Task: estimate the PBEsol result for OsTh$_2$La$_2$Na (P$\bar{3}$m1, no. 164).
Answer: B$_0$ 26 GPa

Q: What does r2SCAN give for TiCo2Be (Fm-3m)?
A: The B$_0$ is 209 GPa.

Q: What does r2SCAN give for Ti$_{11}$Zr$_2$Hf$_2$Cs$_8$GeO$_{35}$Te (P1, no. 1)?
A: The B$_0$ is 47 GPa.

Task: estimate the r2SCAN result for Th$_2$KTe$_2$Se (P$\bar{3}$m1, no. 164).
Answer: B$_0$ 44 GPa